| compound | case | theory | remark | result |
|---|---|---|---|---|
| α-cristobalite SiO2(101) with 4.9 NH2 per nm² | reaction N-H* + SiCl4 → N-SiCl3* + HCl (first ligand exchange), 1.63 nm² cell | r2SCAN+rVV10 | not checked against measurements; the surface is metastable, as it has a lower form | initial-state adsorption energy ΔE_ads (negative if energetically favourable) -0.42 eV; ΔE from infinitely separated reactants to infinitely separated products -0.09 eV; ΔE from infinitely separated reactants to infinitely separated products for the best of the sites tested -0.20 eV; reaction energy from isolated reactants to adsorbed products (before desorption) -0.32 eV; energy of desorption of the volatile reaction product 0.23 eV |
| Si(100)-p(2×2) with tilted dimers and no adsorbates | reaction MoO2Cl2 → MoO2Cl* + Cl* (dissociative adsorption), slab model with a 1.18 nm² lateral cell | rev-vdW-DF2//r2SCAN+rVV10 | not checked against measurements; a more strongly bound state lies off this path; an electron probably moves on adsorption; the surface has already gained unpaired spins | binding energy before reaction (negative if bound) -1.96 eV |